| Compound | Case | Method | Remark | Result |
|---|---|---|---|---|
| β-Si3N4(0001) surface with 6.0 NH2 groups and 6.0 NH groups per nm² | etch step (*N)2SiF2 + PF3(g) → (*N)SiF3 + *N(PF2) (PF3 breaking the Si-N back bond; once the site has reacted with 1 HF; the site also has a dative bond to *NH2), 1.50 nm² slab model | rev-vdW-DF2//r²SCAN+rVV10 | not checked against measurements; other bonds change too | reaction energy ΔE_r (product relative to isolated reactants) 0.97 eV; reaction energy E_rxn of product formation at the best site located, referenced to infinitely separated reactants 0.40 eV |
| reaction Zr(CH3)* + H* → Zr* + CH4* on Si-terminated ZrSi2(021) (axes c < a < b) | - | optB88-vdW//rev-vdW-DF2 | this method puts whole depositions too far uphill | Δ_rE for separately adsorbed species 0.30 eV |
| chlorine-passivated Si(100)-2×1 surface with one chlorine atom on each dimer atom | etch step (*Si)2(*SiCl)SiCl → the surface without it + SiCl2(g) (SiCl2 leaving, with its neighbour's Cl; doped with P; P in place of a subsurface Si, two bonds from the site), 1.18 nm² slab model | HSE06-D3(BJ)//r²SCAN+rVV10 | r2SCAN+rVV10 missed its lab check on desorption; a state is metallic, and so sensitive to the k-mesh; for the first to leave a perfect terrace; for very heavy doping, and the dopant's effect is uncertain by about 0.1 eV; its electronic state is in doubt | ΔE_r (final state: separated products) 5.04 eV |
| elementary step Si2H6* → SiH3SiH2* + H* on δ-phase Ni2Si(100) in the b < a < c axis setting (Ni termination) with Si pre-adsorbed at 13.4 per nm² | lateral cell area: 1.05 nm² | r²SCAN+rVV10//rev-vdW-DF2 | not checked against measurements; the surface itself rearranges | Δ_rE for separately adsorbed species -1.94 eV |
| the reaction SiHCl3* → SiHCl2* + Cl* on Co/Si-terminated CoSi(100) precovered with 3.2 Me-amd per nm² | 1.56 nm² cell, Me-amd: N,N'-dimethylacetamidinate | r²SCAN+rVV10//rev-vdW-DF2 | not checked against measurements; the layer rearranges into a lower form than its reference; the layer has a lower arrangement that the search missed; the slab's lower magnetic state isn't used | Δ_rE for separately adsorbed species -0.77 eV |
| OH-terminated α-Al2O3(0001) with a bridging-OH coverage of 15.3 per nm² | reaction O-H* + O-SiH(NMe2)2* → (O)2SiH(NMe2)* + HNMe2 (later ligand exchange; following O-H* + SiH(NMe2)3 → O-SiH(NMe2)2* + HNMe2; the grafted Si is bonded to one O of the surface), lateral cell area of 1.37 nm² | r²SCAN+rVV10 | not checked against measurements; other bonds change too; the by-product is still bonded | reaction energy ΔE before by-product desorption, products adsorbed 0.20 eV; desorption energy of the gas-phase product 0.45 eV |
| HfH(NH2)Cl2(ads) → HfH(NH2)Cl(ads) + Cl(ads) on HfN(100) with mixed Hf/N termination | - | rev-vdW-DF2 | this method puts whole depositions too far uphill | Δ_rE for separately adsorbed species 0.75 eV |
| fluorinated rutile SnO2(110), with 9.3 F per nm² | ligand transfer F* + Si(CH3)4 → CH3* + SiF(CH3)3, which hands CH3 to a top Sn atom (originally bonded to 5 O and 1 F), 1.29 nm² cell | r²SCAN+rVV10 | not checked against measurements; sensitive to the slab's thickness; the product has a lower form | reaction energy from the separated reactants to the separated products 0.69 eV; desorption energy of the volatile product 1.46 eV |
| Si3H8* → SiH3SiH2SiH2* + H* step on Si-terminated CoSi2(111) at a PF3 precoverage of 1.8 nm⁻² | lateral cell area: 1.12 nm² | RPBE//rev-vdW-DF2 | not checked against measurements | Δ_rE for separately adsorbed species -0.65 eV |
| CHC* → C2* + H* on Si-terminated NbSi2(10-12) with 11.7 Si/nm² preadsorbed | lateral cell area: 1.53 nm² | RPBE//rev-vdW-DF2 | not checked against measurements; the surface itself rearranges; the layer rearranges into a lower form than its reference; the layer has a lower arrangement that the search missed | Δ_rE for separately adsorbed species 0.32 eV |
| SiHCl3* dissociation into SiHCl2* and Cl* on Si-terminated Mo3Si(110) with 7.4 preadsorbed Br atoms per nm² | lateral cell area: 1.35 nm² | rev-vdW-DF2 | not checked against measurements; an adsorbed state may be short-lived | Δ_rE for separately adsorbed species 1.71 eV |
| H2* → 2 H* on O-precovered Mo(321) (10.8 O/nm²) | lateral cell area: 1.11 nm² | rev-vdW-DF2 | not checked against measurements | Δ_rE for separately adsorbed species -1.04 eV |